Formula, Space group, Case, Functional, Remark, Result
reaction of gaseous Mo(CH2CHCH2)Cp(CO)2 with SiCl4 to give MoCpCl(CO)2 and SiCl3CH2CHCH2, -, -, ωB97X-D3(BJ), -, "entropy of activation at 298 K and 1 bar (singlet pathway, from separated reactants) -179.4 J/(mol K); ZPE contribution to ΔH‡ relative to the separated reactants on the singlet surface 2.3 kJ mol⁻¹"
alpha-quartz SiO2, P3221, "B on Si's site next to Zr on Si's site, charge 0, spin 1/2, about C1 symmetry, nucleus: O with 1 B at 1.48 Å and 1 Zr at 2.06 Å, with the most spin", DD-PBE0 on HSE06 geometries, -, ¹⁷O Fermi contact term -67.3 MHz; anisotropic part b of the ¹⁷O hyperfine interaction (A∥ = a_iso + 2b) -103 MHz; ¹⁷O nuclear quadrupole coupling e²Qq/h -10.9 MHz; spin-up minus spin-down electron count in the atom's Voronoi cell 0.657 electrons
bare GaAs(110), -, "surface Ga atom (bonded to 3 As, and to C of the adsorbate; 0.3 Å below the adsorbate-free surface's top heavy atom) beside intact adsorbed Pt(MeCp)Me3, coverage 0.74 per nm²", r2SCAN on r2SCAN+rVV10 geometries, "partly dissociated, with a bond stretched by over 18%", "ground-state Bader charge of Ga 0.81 e; final-state Bader charge of Ga, including the core-hole charge 0.76 e"
CH3CC(ads) → CH2CC(ads) + H(ads) on Al-terminated Ni2Al3(10-11), -, -, harmonic transition-state theory on optB88-vdW//rev-vdW-DF2, the same calculation in rev-vdW-DF2 missed its lab check on barriers, "log10(k1/s⁻¹), forward step, T = 200 °C 2.3; log10(k1/s⁻¹), forward step, T = 300 °C 4.1; log10(k1/s⁻¹), forward step, T = 400 °C 5.4; log10 of the reverse rate constant in s⁻¹ at 300 °C, per site at unit coverages 2.4"
"Cl-covered Si0.5Ge0.5(100) surface (2×1, 1 Cl on each dimer atom)", -, "etch step (*Si)2SiCl2 + Cl2(g) → (*Si)SiCl3 + *SiCl (Cl2 breaking the Si-Si back bond; once the site has reacted with 1 Cl2), attack on the 2.33 Å bond of Si, initial distances to Cl, Cl, Si and Si of 2.04, 2.06, 2.33 and 2.33 Å respectively, 1.22 nm² slab cell", HSE06-D3(BJ)//r2SCAN+rVV10 with a ωB97M-V cluster correction, r2SCAN+rVV10 missed its lab check on barriers; a higher saddle may lie on the way; a lower path may exist; includes the strain of a crowded layer; one random arrangement of the alloy, Ea (from the adsorbed state) 1.50 eV; saddle-point energy relative to the separated-reactant asymptote 1.31 eV; reverse barrier 4.09 eV; overall activation energy (maximum energy increase from any state to any subsequent state) 1.50 eV
monoclinic (P21/c) HfO2 with Mg on 3.12% of the cation sites and W on 3.12% of the cation sites, -, "stress-free, one quasi-random Hf30MgWO64 cell", r2SCAN+rVV10, not checked against measurements, K_VRH 185 GPa; G_VRH 101 GPa
a-Al2O3 with 7.2 F/nm², -, "ligand transfer F* + CCl4 → Cl* + CFCl3, which hands Cl to a top Al atom (originally bonded to 2 O and 2 F), 1.11 nm^2 surface supercell", r2SCAN+rVV10, "one patch of a glass that a learned potential made; the saddle may be that of another motion; the surface is metastable, as it has a lower form", ZPE correction to the activation energy from the adsorbed state 0.01 eV; zero-point contribution to the energy of the transition state above the separated reactants 0.03 eV
near-interfacial V_Si center in a HfO2-on-Si(001) stack, -, "8.5 Å into the Si from interface 2, the lower (001) face of Si against HfO2, at a site bonded to 4 Si", HSE06 hybrid DFT, one site in one model; this method missed its lab check, "isotropic HFCC (29Si) of the atom with the largest spin population, charge state -1 -342.4 MHz"
amorphous oxide of In and Ga in the atomic ratio 1:1, -, "In atom (neighbours O at 2.05, 2.14, 2.20 and 2.42 Å; H at 1.74 Å; nearest metal Ga at 3.24 Å; 1.74 Å from the defect) at an O vacancy with one H 2.1 Å away (charge -1; as H on metal; the missing O was bonded to 2 In and 1 Ga; the metals nearest to the vacant site are Ga at 1.6 Å, In at 2.0 Å, In at 2.2 Å, In at 3.7 Å and Ga at 3.7 Å)", r2SCAN ΔSCF, "not checked against measurements; a learned potential made the glass; it may ionize in a larger cell; metals trap two of the electrons, and in HSE06 such forms are almost never as stable as charge +1; without the cell's charged background, about 0.2 eV higher per unit of positive charge", In 3d core-level binding energy shift relative to the In average in the defect-free film -0.11 eV
monoclinic HfO2, P21/c, "W on Hf's site next to interstitial H, net spin 1 μB at charge -2 and 0 μB at charge -3", r2SCAN meta-GGA, -, ΔQ (-2/-3) 2.28 amu^½ Å; maximum ionic displacement between the -2 and -3 charge states 0.20 angstrom
amorphous 3:1:1 indium-gallium-zinc oxide, -, "O atom (neighbours Ga at 1.85 Å (which has 5 O), Ga at 1.95 Å (6 O), In at 2.16 Å (5 O)), quenched, defect-free, sample ID 8, 1 eV broadening applied, energy calibrant: measured ZnO peak", LAK with a full core hole on r2SCAN geometries, not checked against measurements; a learned potential made the glass, X-ray absorption cross-section σ at O K-edge peak 1 of 4 0.98 Mb; O K-edge absorption cross section at the 2nd of 4 peaks 0.73 Mb; O K-edge XANES peak cross-section (peak 3 of 4) 0.60 Mb; oxygen K-edge X-ray absorption cross section at peak 4 of 4 0.64 Mb
"substrate-free ZrO2 film with a thickness of 6 cation layers, cut parallel to the (001) plane of the polar Pca21 crystal", -, "polar c axis, 1 × 2 in-plane cell, 2 OH⁻/H⁺ pairs (OH⁻ added to the positive face, H⁺ to the negative face), Nb_Zr and N_O co-doping at 1 and 1 per 53 Å² cell, dopants in the middle layers", r2SCAN+rVV10, not checked against measurements, shortest d(Nb–N) 1.94 angstrom; mean bond-vector change far from the dopant atoms 0.02 angstrom
platinum, Fm-3m, "freestanding 1.13 nm (111) film, thickness: 5 atomic layers, top-side adsorbate: ordered O at 7.5 atoms/nm², temperature: 300 K, transport direction: [10-1]", PBEsol + non-self-consistent spin-orbit coupling, not checked against measurements, Sharvin conductance per width GSh/W at a Fermi-level offset of -0.2 eV 16.1 G₀/nm; Sharvin conductance per width GSh/W at a Fermi-level offset of -0.1 eV 15.8 G₀/nm; Sharvin conductance per width GSh/W at a Fermi-level offset of +0.1 eV 13.1 G₀/nm; Sharvin conductance per width GSh/W at a Fermi-level offset of +0.2 eV 12.7 G₀/nm
"(110) facet of RuAl, Al/Ru-terminated, with adsorbed N(CH3)2", -, cell cross-section 1.01 nm^2, optB88-vdW//rev-vdW-DF2, "not checked against measurements; the surface itself rearranges; a forced packing, past saturation", "E_f/adsorbate (mean) at 6.9 per nm², gas references CH4, NH3 and H2 2.42 eV"
4H-SiC, P63mc, "Ga on Si's site next to a vacancy of C, 4H polytype, charge 0, spin 1/2, on the hexagonal site of Si and the quasi-cubic site of C, about Cs symmetry, nucleus: C with 4 Si at 1.87 to 1.89 Å, 4.88 Å from the atom with the most spin, mean of 2 alike", r2SCAN on HSE06 geometries, -, spin-up minus spin-down electron count in the atom's Voronoi cell 0.032 electrons
interstitial O near the interface of SiO2 on the polar faces of Al0.25Ga0.75N, -, "0.5 Å into the amorphous SiO2 from interface 2, the N face, (000-1), of Al0.25Ga0.75N against SiO2, bonded to 2 Si at charge 0, bonded to 1 Ga + 1 Si at charge -2, Fermi level at the VBM of Al0.25Ga0.75N, against O2 molecules", r2SCAN meta-GGA, one site in one model; not converged with the cell's size; an unsure charge correction; its depth differs with its charge; not checked against measurements, "ΔEf, charge state -2 3.23 eV"